First-principles data

compound & symmetry & functional & result \\
\hline
triclinic AgMnF6 & P-1 & r2SCAN+U & vibrational free energy F_vib at T = 50 K 55 meV/atom; vibrational free energy F_vib at T = 100 K 53 meV/atom; vibrational free energy F_vib at T = 200 K 40 meV/atom; vibrational free energy F_vib at T = 298 K 19 meV/atom; vibrational free energy F_vib at T = 600 K -83 meV/atom; vibrational free energy F_vib at T = 1000 K -276 meV/atom \\
monoclinic SrP2O6 & P21/c & DFT (r2SCAN) & maximum phonon frequency 1354 1/cm; ω_LO,max at Γ 1354 1/cm; first moment of the normalized phonon density of states 503 1/cm; Θ_D from the first moment of the phonon DOS 965 K; largest gap in the vibrational density of states (VDOS) 77 1/cm; energy of zero-point lattice vibrations 93.5 meV/atom \\
chalcopyrite-ordered Ga2SbAs & - & r2SCAN+rVV10 & mean linear thermal expansivity at 100 K 3.0 ppm/°C; mean linear thermal expansivity at 200 K 5.6 ppm/°C; mean linear thermal expansivity at 300 K 6.3 ppm/°C; mean linear thermal expansivity at 400 K 6.6 ppm/°C; mean linear thermal expansivity at 500 K 6.7 ppm/°C; mean linear thermal expansivity at 700 K 6.8 ppm/°C \\
MgHgZn2Se4 & I-42m & r2SCAN+rVV10 & Mg phonon band center 257 1/cm; Hg phonon band center 62 1/cm; Zn phonon band center 142 1/cm; Se phonon band center 152 1/cm \\
orthorhombic Ba3SnS4 & Pmm2 & DFT (r2SCAN) & Kurtz–Perry effective second-harmonic generation coefficient d_KP 103 pm/V; maximum SHG coefficient d for parallel pump and harmonic polarizations 183 pm/V; Miller's delta 0.774 pm/V \\
tetragonal BeSnSb2 & I-42d & r2SCAN+rVV10 & % change in a per 1% change in cell volume 0.33; % change in c per 1% change in cell volume 0.34 \\
CuPdP2O7 & C2/c & DFT (r2SCAN) & formation energy relative to the convex hull 0.0 meV/atom; cohesive energy 4.88 eV atom⁻¹; ρ_calc 4.26 g/cm^3 \\
RbMgP & P4/nmm & r2SCAN+rVV10 & Rb phonon band center 79 1/cm; Mg phonon band center 244 1/cm; P phonon band center 223 1/cm \\